Calculations on one Sc atom on free-standing monolayer GaS with one S vacancy in the upper face (at the transition state for passing through) with r2SCAN+rVV10 yield an out-of-plane position relative to the sheet center plane of -0.75 angstrom, an atoms-in-molecules (AIM) charge on Sc of 1.53 e, a Hirshfeld spin moment of Sc of 0.17 μB, a net spin moment of 1 μB, a minimum Sc–S distance of 2.51 angstrom and a minimum Sc–Ga distance of 2.59 angstrom.
Calculations on the gas-phase reaction [Ga(NMe2)3]2 → 2 Ga(NMe2)3 with a collision-limit estimate on r2SCAN-D4//PBE0-D3(BJ) (remark: not checked against measurements) yield a log10(k∞,max/s⁻¹) at 200 °C of 3.5, a log10(k∞,max/s⁻¹) at 300 °C of 6.4 and a log10(k∞,max/s⁻¹) at 400 °C of 8.4.
With r2SCAN ΔSCF on r2SCAN+rVV10 geometries, we obtain for a C atom (bonded to H, 2 C and Ru; one of 6 alike) of intact adsorbed (benzene)(1,3-cyclohexadiene)ruthenium on Mo(110) with one threefold-site O atom per two top-layer Mo atoms (2×1 periodicity) (surface concentration Γ = 0.89 nm⁻²) (remark: not checked against measurements; partly dissociated, with a bond stretched by over 18%; at best metastable, as a reacted form is lower) a core-level C 1s binding-energy shift (relative to C bonded to H, 2 C and Ru in gaseous Ru(C6H6)(chd), 1.42, 1.43 and 2.13 Å from its heavy neighbours, after adding the adsorbate-free surface's work function) of -0.34 eV, an initial-state part of the C 1s shift (relative to C bonded to H, 2 C and Ru in gaseous Ru(C6H6)(chd), 1.42, 1.43 and 2.13 Å from its heavy neighbours, after adding the adsorbate-free surface's work function) of 1.65 eV and a final-state (screening) part of the C 1s shift (relative to C bonded to H, 2 C and Ru in gaseous Ru(C6H6)(chd), 1.42, 1.43 and 2.13 Å from its heavy neighbours, after adding the adsorbate-free surface's work function) of -1.99 eV.
With r2SCAN with HSE06 band edges, we obtain for a N interstitial defect in monoclinic gallium(III) oxide (remark: a lower state may be missing; the host's gap may be too narrow) a (0/+) charge transition level above the VBM of 2.15 eV, a (0/+) charge transition level below the CBM of 2.05 eV, a (−/0) charge transition level above the VBM of 3.85 eV and a (−/0) charge transition level below the CBM of 0.35 eV.